Computed values

We ran transition-state theory on ωB97M-V//r2SCAN+rVV10 on Mo(CO)6 adsorbed on a full inhibitor layer of butylamine (bound by BuNH2 → C4H11N*; 1.7 per nm²), less one molecule per cell, on amorphous Si3N4, surface groups: 4.3 NH2/nm² + 4.3 NH/nm² (1.16 nm² cell) (remark: not checked against measurements; one patch of a glass that a learned potential made; the slab has a lower form; with estimated vibrations) and found that its activation energy for molecular desorption from the Arrhenius equation at 250 °C is 0.56 eV, its log10[k_des,mol (s⁻¹)] at 150 °C is 9.7, its log10[k_des,mol (s⁻¹)] at 250 °C is 11.0 and its log10[k_des,mol (s⁻¹)] at 350 °C is 11.9. When RuO4 adsorbed on amorphous SiO2 with 4.1 OH per nm² (1.45 nm² cell) is calculated with transition-state theory on r2SCAN+rVV10 (remark: not checked against measurements; one patch of a glass that a learned potential made; the slab has a lower form), the activation energy for molecular desorption from the Arrhenius equation at 250 °C is 0.53 eV, the log₁₀ of the Arrhenius prefactor for desorption of the intact molecule, in s⁻¹, at 250 °C is 15.2, the log10[k_des,mol (s⁻¹)] at 150 °C is 8.9, the log10[k_des,mol (s⁻¹)] at 250 °C is 10.1, the log10[k_des,mol (s⁻¹)] at 350 °C is 10.9 and the log10[k_des,mol (s⁻¹)] at 450 °C is 11.5. We ran transition-state theory on r2SCAN+rVV10 on methoxo(methyl)bis(methylcyclopentadienyl)hafnium adsorbed on a full inhibitor layer of trimethoxy(propyl)silane (bound by Si(nPr)(OMe)3 → SiC6H15O3* + ½ H2; 1.9 per nm²), less one molecule per cell, on Ru(0001) (clean surface) (1.57 nm² cell) (remark: not checked against measurements; with estimated vibrations) and found that its activation energy for molecular desorption from the Arrhenius equation at 250 °C is 1.87 eV, its log₁₀ of the Arrhenius prefactor for desorption of the intact molecule, in s⁻¹, at 250 °C is 21.4, its log10[k_des,mol (s⁻¹)] at 150 °C is -0.9, its log10[k_des,mol (s⁻¹)] at 250 °C is 3.3 and its log10[k_des,mol (s⁻¹)] at 350 °C is 6.2. We ran transition-state theory on r2SCAN+rVV10 on (tert-butylimido)tris(dimethylamido)tantalum adsorbed on bare W(110) (1.13 nm² cell) and found that its activation energy for molecular desorption from the Arrhenius equation at 250 °C is 4.59 eV, its log₁₀ of the Arrhenius prefactor for desorption of the intact molecule, in s⁻¹, at 250 °C is 24.0, its log10[k_des,mol (s⁻¹)] at 150 °C is -30.7, its log10[k_des,mol (s⁻¹)] at 250 °C is -20.2, its log10[k_des,mol (s⁻¹)] at 350 °C is -13.1 and its log10[k_des,mol (s⁻¹)] at 450 °C is -8.0. When Mo(CO)6 adsorbed on a full inhibitor layer of methanesulfonic acid (bound by MeSO3H + OH* → CH3SO3* + H2O; 3.6 per nm²) on amorphous Al2O3 with 7.2 OH/nm² (1.11 nm² cell) is calculated with transition-state theory on optB88-vdW//r2SCAN+rVV10 (remark: not checked against measurements; one patch of a glass that a learned potential made; the slab has a lower form; with estimated vibrations), the activation energy for molecular desorption from the Arrhenius equation at 250 °C is 0.54 eV, the log10[k_des,mol (s⁻¹)] at 150 °C is 9.9, the log10[k_des,mol (s⁻¹)] at 250 °C is 11.2 and the log10[k_des,mol (s⁻¹)] at 350 °C is 12.0.